First-principles data

Formula & Space group & Case & Theory & Remark & Result \\
\hline
cesium tribromide (CsBr$_3$) & Pnma & selenium on the bromine site (4-fold site), substituted fraction x = 1/24 & HSE06 & doubtful: the cells may differ in a second way, such as a distortion that only some of them made, so their differences needn't come from the stated change & mean dopant–neighbour distance over the 2 closest atoms 2.418 angstrom \\
Sc$_5$Si$_2$Te$_2$ & Cmce & - & HSE06 & - & calculated E$_{gap}$ 0.0 eV \\
SrCo$_2$N$_2$ & I4/mcm & - & PBEsol & - & volume per atom 15 Å3/atom \\
BaYCuSe$_3$ & P2$_1$/m & (0 1 0) surface, thickness t = 4.1 Å & HISS & - & valence band maximum below the vacuum level 5.9 eV \\
YRe$_4$Si$_2$ & P4$_2$/mnm & - & PET-MAD-S 1.6 (machine-learned potential) & - & volume per atom 16 Å3/atom \\
Co$_3$PdNi & Cmcm & (0 0 1) surface, thickness t = 6.0 Å & r2SCAN & - & work function Φ 4.8 eV \\
YbH2O2Cl & P21/m & F substituting for Cl, 1 in 4 & HSE06 & doubtful: it includes the strain energy of another functional's geometry & substitution energy -1.8 eV \\
ScZnIn & P6$_3$mc & (11$\bar{2}$0) surface, thickness t = 8.9 Å & BEEF-vdW & doubtful: it includes the strain energy of another functional's geometry & specific surface energy 1.1 J m-2 \\
Co2PdNi4 & R3m & - & PBEsol & - & formation enthalpy 0.1 eV per atom \\
Sc3PdGa5 & P-62m & - & PBEsol & - & formation enthalpy -0.8 eV per atom \\
Cs$_4$N$_6$BrCl & Cmmm & - & mTASK & - & effective mass of electrons 1.33 m_0 \\
In$_2$Ga$_3$P$_3$Sb$_2$ & Cm & neutral phosphorus antisite on the antimony site (next to 3 Ga and 1 In), 30-site supercell, all Δμ = 0 relative to the elemental phases & mBEEF & doubtful: it includes the strain energy of another functional's geometry & energy of formation -0.5 eV \\
Nb₂WCrC₂ & P4mm & - & r2SCAN & - & formation enthalpy -0.4 eV per atom \\
SiGe & C2 & - & HSE06 & - & volume per atom 21 Å3/atom \\
Ti$_5$Pd$_3$ & P4/mmm & neutral palladium vacancy (site 2 of 2), periodic cell with 32 atoms & r2SCAN & - & average displacement of first-nearest-neighbor atoms away from the defect site -0.025 angstrom; maximum host-atom displacement 0.206 angstrom \\
Ra$_2$ScCuO$_4$ & P4/mmm & manganese on the scandium site, substituted fraction x = 1/4 & r2SCAN+rVV10 & - & substitution energy 4.3 eV \\